BaHgAsH (No. 129), (001)-plane biaxial strain: -0.5% by HSE03 (remark: doubtful: it relaxed to a cell whose proportions differ from the given one's by over 8%) -> density of states within about 0.2 eV of the Fermi energy 0.070 states/eV per atom, E(ε) − E(0) 0.251 meV/atom, mean in-plane stress (negative in compression) -0.357 GPa
Y4AgCd (P4/mmm), on the lattice of Y4AgIn by rSCAN -> density of states within about 0.2 eV of the Fermi energy 1.545 states/eV per atom
OsSi2 (Fm-3m) by GGA-PBEsol -> density of states within about 0.2 eV of the Fermi energy 0.649 states/eV per atom, mean Fermi velocity ⟨vF⟩ 6.389 10⁵ m/s
CsCl-type PdIn, +1.6% strain along [110], no Poisson relaxation by r2SCAN meta-GGA -> density of states within about 0.2 eV of the Fermi energy 0.318 states/eV per atom, mean Fermi velocity ⟨vF⟩ 10.96 10⁵ m/s, E(ε) − E(0) 2.237 meV/atom, uniaxial tensile stress (negative in compression) 2.779 GPa
tantalum nitride (No. 189), (0001)-plane biaxial strain: -1.6% by TM -> density of states within about 0.2 eV of the Fermi energy 0.091 states/eV per atom, E(ε) − E(0) 13.20 meV/atom, mean in-plane stress (negative in compression) -11.57 GPa
In3S (R-3m), on the lattice of In3Se by r2SCAN meta-GGA -> density of states within about 0.2 eV of the Fermi energy 0.336 states/eV per atom, mean Fermi velocity ⟨vF⟩ 8.452 10⁵ m/s, isotropically averaged Drude plasma energy 5.160 eV, Drude plasma frequency for light polarized along c 5.214 eV, orientationally averaged ρλ figure of merit 17.30 10⁻¹⁶ Ω m², resistivity–mean free path product in the basal plane 18.11 10⁻¹⁶ Ω m²
V2GaC (No. 166) by HSE06 hybrid DFT -> density of states within about 0.2 eV of the Fermi energy 0.418 states/eV per atom, mean Fermi velocity ⟨vF⟩ 4.464 10⁵ m/s
Ti3MoIr2 (Cmmm), -0.5% biaxial strain in the (001) plane by HSE06 hybrid DFT -> density of states within about 0.2 eV of the Fermi energy 0.208 states/eV per atom, E(ε) − E(0) 1.178 meV/atom, mean in-plane stress (negative in compression) -2.512 GPa
MgGa (No. 187) by r2SCAN meta-GGA -> density of states within about 0.2 eV of the Fermi energy 0.345 states/eV per atom, mean Fermi velocity ⟨vF⟩ 12.75 10⁵ m/s, isotropically averaged Drude plasma energy 9.571 eV, intraband plasma energy for polarisation parallel to the basal plane 10.03 eV, Drude plasma frequency for light polarized along c 8.584 eV, orientationally averaged ρλ figure of merit 7.828 10⁻¹⁶ Ω m²
PtAg3 (No. 221) by r2SCAN meta-GGA -> density of states within about 0.2 eV of the Fermi energy 0.291 states/eV per atom, mean Fermi velocity ⟨vF⟩ 9.814 10⁵ m/s
Y2FeZnC (No. 123), uniaxial strain ∥ [110]: +3.6% by HSE06 hybrid DFT -> density of states within about 0.2 eV of the Fermi energy 0.338 states/eV per atom, E(ε) − E(0) 8.265 meV/atom, uniaxial tensile stress (negative in compression) 4.190 GPa
Sc2MoAl2Ga (No. 12), [010]–[100] shear strain: +1.8% by DFT-LDA -> density of states within about 0.2 eV of the Fermi energy 0.757 states/eV per atom, E(ε) − E(0) 1.495 meV/atom, shear stress 1.589 GPa
Ge3Si2C (No. 119), P = 10 GPa by GGA-PBEsol -> density of states within about 0.2 eV of the Fermi energy 0.054 states/eV per atom
Cd2Mn3SSe4 (No. 160), in the unit cell of Cd2Zn3SSe4 by GGA-PBEsol -> density of states within about 0.2 eV of the Fermi energy 0.260 states/eV per atom, spin polarisation near the Fermi level -55.51 %, maximum atom-resolved spin moment 4.257 μ_B
AlCu (No. 191), uniaxial strain ∥ [1-100]: +2.4% by HSE06 hybrid DFT -> density of states within about 0.2 eV of the Fermi energy 0.253 states/eV per atom, uniaxial tensile stress (negative in compression) 2.892 GPa
ScRh2Si2 (No. 139), in the unit cell of ScCu2Si2 by HISS -> density of states within about 0.2 eV of the Fermi energy 0.297 states/eV per atom
TiTa2Mo6 (P-31m) by HSE12s+SOC -> density of states within about 0.2 eV of the Fermi energy 0.525 states/eV per atom
Ni2CuGa3 (No. 164) by GGA-PBEsol -> density of states within about 0.2 eV of the Fermi energy 0.300 states/eV per atom, polycrystalline shear modulus in the Voigt-Reuss-Hill approximation 41.83 GPa, VRH Young's modulus 115.3 GPa, c11 246.8 GPa, c12 124.6 GPa, c13 105.3 GPa
AlBNP (No. 25), -3% biaxial strain parallel to (010), zero out-of-plane strain by r2SCAN+D4 -> density of states within about 0.2 eV of the Fermi energy 0.138 states/eV per atom, E(ε) − E(0) 24.96 meV/atom, mean in-plane stress (negative in compression) -12.41 GPa
HgSnSe (Cmme), at 4.5 GPa by HSE06 hybrid DFT -> density of states within about 0.2 eV of the Fermi energy 0.114 states/eV per atom
A15 Nb3Au, (110)-plane biaxial strain: -0.5% by r2SCAN+SOC -> density of states within about 0.2 eV of the Fermi energy 1.380 states/eV per atom, E(ε) − E(0) 0.679 meV/atom, mean in-plane stress (negative in compression) -1.377 GPa
NiAs-type scandium monotelluride (No. 194), uniaxial strain ∥ [11-20]: -1.5% by r2SCAN meta-GGA -> density of states within about 0.2 eV of the Fermi energy 0.765 states/eV per atom, mean Fermi velocity ⟨vF⟩ 3.090 10⁵ m/s
Mg4NiRh (No. 65), (010)-plane biaxial strain: -3% by DFT-LDA -> density of states within about 0.2 eV of the Fermi energy 0.379 states/eV per atom, E(ε) − E(0) 12.47 meV/atom, mean in-plane stress (negative in compression) -4.316 GPa
YNi3Ag2 (No. 191) by r2SCAN+rVV10 -> density of states within about 0.2 eV of the Fermi energy 0.700 states/eV per atom